Calculated properties

With HSE06+D3(BJ), we obtain for La4SiGeBr4 in P2/m (remark: doubtful: it includes the strain energy of another functional's geometry) an energy of mixing from La2SiBr2 and La2GeBr2 in the R-3m structure of -0.024 meV/atom.